Calculated properties

DFT-r2SCAN predicts that Hf₂PdZr (P4/mmm, No. 123) has a 5d-projected electron count per Hf site in the occupied bands of 2.9, a band center ε_5d − E_F of occupied Hf states of -1.86 eV, a 4d-projected electron count per Zr site in the occupied bands of 3.2, a band center ε_4d − E_F of occupied Zr states of -1.38 eV, a 4d-projected electron count per Pd site in the occupied bands of 9.2 and a band center ε_4d − E_F of occupied Pd states of -4.00 eV.
DFT-r2SCAN gives Ca₂CuGe₄Pt₃ (P4̄m2, No. 115) a 4p-projected electron count per Ge site in the occupied bands of 3.1 and a band center ε_4p − E_F of occupied Ge states of -3.69 eV.